DFT results

slab model of the orthorhombic Pca21 Hf0.5Zr0.5O2 (001) surface (free-standing, 2 cation layers), polar axis c, Hf and Zr in alternate planes, bare, faces named by its polarization as cut
functional: r2SCAN+rVV10
remark: not checked against measurements; the film left that phase as it relaxed, and what it became depends on the search
average bond length of 2-fold coordinated O at the negative polar surface: 2.01 angstrom
average Bader charge of O bonded to 2 cations at the negative polar face: -1.28 e
average bond length of 3-fold coordinated O at the negative polar surface: 2.08 angstrom
average Bader charge of O bonded to 3 cations at the negative polar face: -1.31 e

unsupported 7-cation-layer HfO2 (-101) slab cleaved from the monoclinic P21/c phase, bare
functional: r2SCAN+rVV10
remark: not checked against measurements
mean d(M–O_2c) at the surface: 2.01 angstrom
average Bader charge on surface O atoms bonded to 2 cations: -1.27 e
mean d(M–O_3c) at the surface: 2.10 angstrom
average Bader charge on surface O atoms bonded to 3 cations: -1.30 e

slab model of the orthorhombic Pca21 ZrO2 (011) surface (free-standing, 7 cation layers), polar axis c, bare
functional: r2SCAN+rVV10
remark: not checked against measurements; it may have no barrier to the lower form; only metastable
average bond length of 2-fold coordinated O at the negative polar surface: 2.01 angstrom
average Bader charge of O bonded to 2 cations at the negative polar face: -1.25 e
average bond length of 3-fold coordinated O at the negative polar surface: 2.13 angstrom
average Bader charge of O bonded to 3 cations at the negative polar face: -1.32 e